Computed values

| Formula | System | Method | Remark | Length of the shortest copper–copper bond [Å] | d_max(Cu–Cu) [Å] | Cu–W(ads) bond length [Å] |
|---|---|---|---|---|---|---|
| clean Cu(111) | surface Cu atom (bonded to 9 Cu, and to W of the adsorbate; 0.1 Å below the adsorbate-free surface's top heavy atom) beside reacted WO2Cl2 (split into ClO2W (on Cu) and Cl (on Cu)), coverage 1.14 per nm² | r2SCAN+rVV10 | other products may be lower | 2.45 | 2.59 | 2.45 |